First-principles data

According to DFT (PBEsol), TiVGe2 [Pmmm] (at 3 GPa) has a density of states within about 0.2 eV of the Fermi energy of 0.704 states/eV per atom.
According to DFT (PBE), TaRuO4 [Cmmm] has a density of states within about 0.2 eV of the Fermi energy of 0.536 states/eV per atom, a spin polarisation in the vicinity of the Fermi level of -49.60 %, a polycrystalline shear modulus in the Voigt-Reuss-Hill approximation of 75.80 GPa, a Young's modulus (Voigt–Reuss–Hill average) of 204.8 GPa, a highest spin magnetic moment among all atomic sites of 0.597 μ_B and a Voigt-Reuss-Hill Poisson ratio ν_VRH of 0.351.
According to PBE+D3(BJ), GaS [P63/mmc] (started as wurtzite) has a density of states within about 0.2 eV of the Fermi energy of 0.372 states/eV per atom and a mean Fermi velocity ⟨vF⟩ of 6.653 10⁵ m/s.
At the DFT (LDA) level, YPt5 [P6/mmm] (remark: doubtful) shows a density of states within about 0.2 eV of the Fermi energy of 0.633 states/eV per atom.
According to DFT (PBEsol), Si3Ge2Sn [P3m1] (+1.2% biaxial strain in the (10-10) plane) has a density of states within about 0.2 eV of the Fermi energy of 0.104 states/eV per atom, a strain-induced change in total energy of 2.695 meV/atom and an average in-plane normal stress (+ tensile, − compressive) of 1.624 GPa.
According to TPSS, MoP [Fm-3m] has a density of states within about 0.2 eV of the Fermi energy of 1.218 states/eV per atom.
At the DFT (PBEsol) level, Cd2STe [R-3m] shows a density of states within about 0.2 eV of the Fermi energy of 0.252 states/eV per atom and a mean Fermi velocity ⟨vF⟩ of 5.383 10⁵ m/s.
At the DFT (LDA) level, Cd4SnS3Te2 [I4mm] (on the lattice of Pb4SnS3Te2) shows a density of states within about 0.2 eV of the Fermi energy of 0.186 states/eV per atom.
According to DFT (PBE), MnHfSi [P63/mmc] (on the lattice of BeHfSi) has a density of states within about 0.2 eV of the Fermi energy of 0.894 states/eV per atom and a highest spin magnetic moment among all atomic sites of 0.000 μ_B.
According to PW91, cubic ReO3 [Pm-3m] (+1.5% biaxial strain in the (110) plane, other dimensions held) (remark: doubtful) has a density of states within about 0.2 eV of the Fermi energy of 0.232 states/eV per atom.
At the DFT (LDA) level, Mg6AlSn [P-6m2] (+2.25% biaxial strain in the (11-20) plane) shows a density of states within about 0.2 eV of the Fermi energy of 0.371 states/eV per atom.
According to PW91, YInGa2N4 [Pmmm] (at 5 GPa) (remark: doubtful) has a density of states within about 0.2 eV of the Fermi energy of 0.113 states/eV per atom.